Computed values

Calculations on rhombohedral Hf4Ru5Si [R-3m] with a learned potential, Reuss's bound at 300 K, on a structure that the potential relaxed and DFT didn't yield a MLIP-predicted bulk modulus (Reuss average) at 300 K of 212.9 GPa. With a learned potential, Reuss's bound at 300 K, on a structure that the potential relaxed and DFT didn't, we obtain for hexagonal TaMo2C3 [P63/mmc] a MLIP-predicted bulk modulus (Reuss average) at 300 K of 342.4 GPa.